r²SCANh run on monoclinic Bi3O36ScTa12 [Pm, no. 6] finished: average volume per atom = 12.5 Å³/atom
HSE06 run on monoclinic B25C6N25 [Cm, no. 8] finished: average volume per atom = 10.9 Å³/atom